Simulation summary

At the HSE06+SOC level, positive charge carriers (holes) in barium magnesium orthosilicate (P63) (remark: The holes are so heavy that they may hop rather than move in bands, which the calculation assumes) shows a Seebeck coefficient S at T = 900 K and doping concentration 1e+18 cm⁻³ of 878 μV K⁻¹, a Seebeck coefficient S at T = 900 K and doping concentration 1e+19 cm⁻³ of 679 μV K⁻¹, a Seebeck coefficient S at T = 900 K and doping concentration 1e+20 cm⁻³ of 481 μV K⁻¹ and a Seebeck coefficient S at T = 900 K and doping concentration 1e+21 cm⁻³ of 284 μV K⁻¹.
According to r²SCAN, WSb2O6 (P21) (at T = 300 K) has a 50% quantile of the κ_L-weighted phonon frequency distribution for a 100 nm grain size of 59 1/cm and a 90% quantile of the κ_L-weighted phonon frequency distribution for a 100 nm grain size of 362 1/cm.
At the r²SCAN level, Mg2Si2As3P (C2) (remark: without LO-TO splitting) shows a top zone-centre optical mode of 452 1/cm.
At the r²SCAN+rVV10 level, Ca3Te2S (P-3m1) shows a root-mean-square displacement of Ca along one axis at 298 K of 0.102 Å, a root-mean-square displacement of Te along one axis at 298 K of 0.095 Å and a root-mean-square displacement of S along one axis at 298 K of 0.096 Å.
According to r²SCAN+U, Na2Mn3Cl8 (R-3m) has a Na-projected mean phonon frequency of 139 1/cm, a Mn-projected mean phonon frequency of 148 1/cm and a Cl-projected mean phonon frequency of 161 1/cm.
According to HSE06+SOC, conduction electrons in CsCa(CO3)F (P-62m) has a Seebeck coefficient S at T = 600 K and doping concentration 1e+18 cm⁻³ of -507 μV K⁻¹, a Seebeck coefficient S at T = 600 K and doping concentration 1e+19 cm⁻³ of -311 μV K⁻¹ and a Seebeck coefficient S at T = 600 K and doping concentration 1e+20 cm⁻³ of -134 μV K⁻¹.
At the r²SCAN+rVV10 and r²SCAN level, Ba4GeSiS8 (Pmc21) shows a frequency of the most intense Raman mode of 425 1/cm, an area percentage of the strongest Raman peak of 17, an absolute Raman efficiency of the dominant peak of 330 ×10⁻⁹ per cm per sr, a sum of the scattering efficiencies of all Raman lines of 2000 ×10⁻⁹ per cm per sr and an average electronic permittivity ε_el of 4.86.
At the r²SCAN+rVV10 and r²SCAN level, Tl5Se2I (I4/mcm) shows an average longitudinal optical (LO) phonon energy of 14 meV.